DFT results

Task: estimate the GW (G0W0 from r²SCAN) result for Ge2SiN4 (I-42d, #122) (uniaxial strain ε = +1% along [001]).
Answer: strong-absorption edge at α = 10 × 10⁴ cm⁻¹ 6.021 eV, reflectance R at λ = 589 nm 12.85 %, refractive index at 589 nm 2.118, extinction coefficient at 589 nm 0.000, refractive index at 193 nm 2.586 and extinction coefficient at 193 nm 0.219

Task: estimate the LDA result for NbPt2Al5 (I4/mmm, #139) (remark: doubtful: it includes the strain energy of another functional's geometry).
Answer: ΔHf -0.65 eV per atom

Q: What does rev-vdW-DF2 give for Mo2SSe3 (P21/m, #11)?
A: The theoretical band gap Eg is 0.79 eV.

Q: What does PBEsol give for mercury(II) telluride (HgTe) (P6422, #181)?
A: The ΔHf is -0.08 eV per atom.
As measured, HgTe (F-43m) has a formation enthalpy of -0.176 eV/atom (298 K).